* Pb2CdBeAs4 in I-42m: HSE06 calculated Eg 0.00 eV
* ZnGeTeO6 in P312: an optimally tuned hybrid (PBE-based, with a spin-orbit correction) calculated difference between the minimum direct gap and the fundamental gap with the optimally tuned hybrid functional 0.14 eV
* olivine ScLiGeO4(010): r2SCAN+U ionization potential (IP) 6.87 eV
* Ti4SiN3 in P63/mmc: r²SCAN cell volume per atom 10.9 A^3/atom
* Zr2Al3 in Fdd2, (120) surface: r²SCAN workfunction 4.26 eV
* GaLa3O6 in Cmc21: perturbation theory (r2SCAN) clamped-ion permittivity ε∞ used for AMSET transport calculations 4.0
* Nb2SrKO6F in Immm: HSE06 phonon thermal conductivity in the direction of highest conductivity at 300 K from HSE06 Boltzmann transport calculations 3.93 W/(m K)
* hexagonal delafossite CuYO2: DD-r2SCANH with spin-orbit coupling minimum direct energy gap less the fundamental gap with the dielectric-dependent hybrid DD-r²SCANH 0.11 eV
* Mo2TeSe3 in P3m1: DD-r2SCANH with spin-orbit coupling minimum direct energy gap less the fundamental gap with the dielectric-dependent hybrid DD-r²SCANH 0.15 eV
* Al5FeMn4 in C2/m, double counting: fixed, bands: r2scan, kelvin: 600, wavelength: 5000: r2SCAN+DMFT at 600 K with a fixed double counting Eg from paramagnetic DMFT optics 0.0 eV, DMFT reflectance at 5000 nm 83 %, DMFT-calculated linear absorption coefficient for 5000 nm light 26.0 per μm, ∫σ_DMFT(ω)dω/∫σ_band(ω)dω for ħω below 0.5 eV 40 %, DMFT solar absorptance of a flat surface 44.1 %, visible light transmittance of a 10 nm metal film (DMFT) 30 %
* YTlS2 in R-3m, carriers: electrons: PBEsol, with HSE06's band energies electron mobility along the highest-mobility axis (full matrix elements) 16 cm2/V·s, electron mobility perpendicular to the c axis in a tetragonal, trigonal or hexagonal crystal 12 cm2/V·s, c-axis electron mobility (tetragonal, trigonal or hexagonal) 16 cm2/V·s, weighted electron mobility μ(m*_DOS/me)^(3/2) 40 cm2/V·s, momentum relaxation time τm of electrons 7 fs, absolute value of the Seebeck coefficient S at n = 10¹⁸ cm⁻³ (n-type, same model) 550 μV/K
* Ca3Pd2Bi3 in Cmcm: r²SCAN photon-energy span of the hyperbolic band 0.00 eV, CIE 1976 a,b chroma 3, CIELAB lightness 72, CIE a* 2, CIE 1976 colour parameter b* -2, minimum plasma frequency over polarization directions 2.09 eV
* Ti4N(110) in Cmmm: r²SCAN workfunction 3.88 eV
* Cu5Si in P-62m, (0001) surface: r²SCAN surface formation energy 1.41 J m-2
* Ag3Mo3O13As(11-20) in R-3m: r²SCAN (remark: perhaps lowered by a distortion) surface formation energy 0.21 J m-2
* GaInCu2O4 in P-3m1: Boltzmann equation in r2SCAN Wigner coherence term as a fraction of the total lattice thermal conductivity at 300 K (r2SCAN, Boltzmann transport) 1.91 %, r2SCAN Boltzmann-transport lattice thermal conductivity anisotropy (highest/lowest direction) at 300 K 2.16, κ_lat along the lowest-conductivity axis (T = 300 K, BTE, r²SCAN) 9.95 W/(m K), mean relative spectral width of the phonon modes at 300 K from Boltzmann transport theory at the r²SCAN level 2.05 %, avg. lattice thermal conductivity (LTC) at 300 K with the r2SCAN meta-GGA 13.8 W/(m K)
* CdCuAgSiSe4 in I-4: Boltzmann equation in r2SCAN Wigner coherence term as a fraction of the total lattice thermal conductivity at 300 K (r2SCAN, Boltzmann transport) 9.58 %, r2SCAN Boltzmann-transport lattice thermal conductivity anisotropy (highest/lowest direction) at 300 K 1.24, κ_lat along the lowest-conductivity axis (T = 300 K, BTE, r²SCAN) 1.01 W/(m K), mean relative spectral width of the phonon modes at 300 K from Boltzmann transport theory at the r²SCAN level 4.28 %, average lattice thermal conductivity at 300 K from the Boltzmann transport equation with r2SCAN 1.17 W/(m K)
* Ca4BiBr5 in C2/m: G₀W₀@r2SCAN, with spin-orbit coupling where it matters, at 300 K G0W0 hole density-of-states effective mass 1.33 m₀
* Zr3Y4O12 in P-1: DD-r2SCANH with spin-orbit coupling minimum direct energy gap less the fundamental gap with the dielectric-dependent hybrid DD-r²SCANH 0.14 eV
* Zr3In in Pm-3m, (100) surface: r²SCAN surface formation energy 1.71 J m-2
* ZrLu2O5 in Cmcm: r²SCAN κL along the highest-κ direction at 300 K (r2SCAN, BTE) 13.90 W/(m K)
* VNbSi4 in P2: r²SCAN electron-phonon resistivity at 300 K along the direction of highest conductivity 28.13 μΩ cm
* SbB3O6 in C2: r2SCANh calculated Eg 5.26 eV
* Mn4Al11 in P-1: r²SCAN bulk modulus B0 92 GPa